Computed values

Ag2 Se2 Tl1 (space group I4/mmm) | DFT-r2SCAN | cell volume per atom: 24.6 Å³/atom